Simulation summary

compound; symmetry; case; theory; remark; result
tetragonal BaCdTe2; I-4m2; in the unit cell of BaCuTe2; hybrid DFT (HSE06); -; density of states N(E) averaged over approximately E_F ± 0.2 eV 0.118 states/eV per atom
orthorhombic CuPdAg4; Pmmm; -; DFT (r2SCAN); doubtful; density of states N(E) averaged over approximately E_F ± 0.2 eV 0.243 states/eV per atom
rhombohedral Cu3Pd; R-3m; -; optB86b-vdW; -; "density of states N(E) averaged over approximately E_F ± 0.2 eV 0.354 states/eV per atom; Fermi velocity averaged over the Fermi surface 8.010 10⁵ m/s"
cubic NbVTa2; Fm-3m; in the unit cell of NbVMo2; DFT (r2SCAN); -; "density of states N(E) averaged over approximately E_F ± 0.2 eV 1.349 states/eV per atom; Fermi velocity averaged over the Fermi surface 5.119 10⁵ m/s; polarization-averaged intraband plasma energy 8.584 eV; orientationally averaged ρλ figure of merit 3.986 10⁻¹⁶ Ω m²"
cubic Nb6MoPt; Pm-3; -; DFT (LDA); -; density of states N(E) averaged over approximately E_F ± 0.2 eV 1.060 states/eV per atom
trigonal Ti2PtAl3; P3m1; -; DFT (r2SCAN); -; density of states N(E) averaged over approximately E_F ± 0.2 eV 0.543 states/eV per atom
Ru2TiCN2; I4/mmm; -; DFT (r2SCAN); -; density of states N(E) averaged over approximately E_F ± 0.2 eV 1.039 states/eV per atom
YZn5Sb; P4/mmm; -; sX-LDA; -; density of states N(E) averaged over approximately E_F ± 0.2 eV 0.419 states/eV per atom
monoclinic ordered Sn2Te2Se0.5S0.5; P2/m; -; r2SCAN+rVV10; doubtful; density of states N(E) averaged over approximately E_F ± 0.2 eV 0.458 states/eV per atom
tetragonal PtZn2In; I-4m2; -; AM05; -; "density of states N(E) averaged over approximately E_F ± 0.2 eV 0.162 states/eV per atom; Fermi velocity averaged over the Fermi surface 11.70 10⁵ m/s"
tetragonal Rh2Pd3; I4/mmm; -; DFT-PBEsol; -; "density of states N(E) averaged over approximately E_F ± 0.2 eV 1.830 states/eV per atom; Hill shear modulus 94.22 GPa; aggregate Young's modulus Y (VRH) 249.6 GPa; elastic tensor component C11 373.3 GPa; elastic tensor component C12 141.8 GPa; elastic tensor component C13 198.8 GPa"
monoclinic MgAgAl4; C2/m; biaxial ε_∥ = +1.6%, (001) plane; vdW-DF; -; "density of states N(E) averaged over approximately E_F ± 0.2 eV 0.390 states/eV per atom; mean in-plane normal stress in the tension-positive convention 0.682 GPa"
tetragonal Sr2CuZnO4; P4/mmm; -; optB88-vdW; -; density of states N(E) averaged over approximately E_F ± 0.2 eV 0.085 states/eV per atom
trigonal Hf3S3Se2Te; P3m1; biaxial ε_∥ = +1.5%, (0001) plane; r2SCAN+D3(BJ); -; "density of states N(E) averaged over approximately E_F ± 0.2 eV 0.122 states/eV per atom; E_strained − E_unstrained 4.987 meV per atom; mean in-plane normal stress in the tension-positive convention 2.087 GPa"
orthorhombic Ba2Au2Sn; Immm; -; r2SCAN+SOC; -; density of states N(E) averaged over approximately E_F ± 0.2 eV 0.281 states/eV per atom
NiAs-type niobium(II) sulfide; -; -; r2SCAN+SOC; -; "density of states N(E) averaged over approximately E_F ± 0.2 eV 0.660 states/eV per atom; Fermi velocity averaged over the Fermi surface 5.419 10⁵ m/s"
rhombohedral ZnSi; R-3m; in the unit cell of ZnAl; vdW-DF-cx; -; density of states N(E) averaged over approximately E_F ± 0.2 eV 0.389 states/eV per atom
cubic CrFeCoSi; F-43m; -; DFT-PBEsol; -; "density of states N(E) averaged over approximately E_F ± 0.2 eV 1.061 states/eV per atom; Fermi velocity averaged over the Fermi surface 1.585 10⁵ m/s; spin polarization near E_F 6.51 %; highest spin moment of any atom 2.171 Bohr magnetons"
tetragonal PdNiGe; P4/nmm; uniaxial strain ∥ [001]: +1%, transverse dimensions constant; DFT (LDA); -; "density of states N(E) averaged over approximately E_F ± 0.2 eV 0.164 states/eV per atom; E_strained − E_unstrained 1.295 meV per atom; stress along the uniaxial loading direction (positive for tension) 3.260 GPa"
α-elemental tin; Fd-3m; biaxial ε_∥ = +1%, (110) plane; PBEsol+D3(BJ); -; "density of states N(E) averaged over approximately E_F ± 0.2 eV 0.064 states/eV per atom; E_strained − E_unstrained 1.594 meV per atom; mean in-plane normal stress in the tension-positive convention 0.777 GPa"
rhombohedral VTiCN; R-3m; -; DFT-PBEsol; -; "density of states N(E) averaged over approximately E_F ± 0.2 eV 0.442 states/eV per atom; Hill shear modulus 205.8 GPa; aggregate Young's modulus Y (VRH) 504.7 GPa; elastic tensor component C11 587.9 GPa; elastic tensor component C12 161.3 GPa; elastic tensor component C13 174.8 GPa"
hexagonal SrAg5; P6/mmm; (11-20) plane strained biaxially by +3%, remaining dimensions unchanged; optB88-vdW; -; "density of states N(E) averaged over approximately E_F ± 0.2 eV 0.403 states/eV per atom; E_strained − E_unstrained 16.83 meV per atom; mean in-plane normal stress in the tension-positive convention 3.838 GPa"
trigonal Fe2Ga2S5; P-3m1; -; r2SCAN+rVV10; "not the ground state; doubtful: the cell isn't fully relaxed"; "density of states N(E) averaged over approximately E_F ± 0.2 eV 0.596 states/eV per atom; spin polarization near E_F -99.99 %"
hexagonal Mg3IrNi2In3; P-62m; -; hybrid DFT (HSE06); -; density of states N(E) averaged over approximately E_F ± 0.2 eV 0.310 states/eV per atom